Computed values

Compound & Case & Method & Remark & log10 of the uptake rate ratio of W(110) to Si₃N₄ at 150 °C & log10 of the uptake rate ratio of W(110) to Si₃N₄ at 250 °C & log10 of the uptake rate ratio of W(110) to Si₃N₄ at 350 °C \\
\hline
bare W(110) versus amorphous Si3N4 with 4.3 NH2 and 4.3 NH per nm² & initial uptake of tetrakis(ethylmethylamido)hafnium after the inhibitor 3-hexyne (100 Pa; a layer with a one-molecule gap in each cell wherever it stays), precursor at 10 Pa & transition-state theory on rev-vdW-DF2//r2SCAN+rVV10 (no better than guessing on published processes) & this method missed its lab check on sticking probabilities; first steps on ideal surfaces, not a film's selectivity; one patch of a glass that a learned potential made; the slab has a lower form; this approach missed its lab check on selectivity; uptake on W(110) is rough & -7.2 & -6.2 & -5.6 \\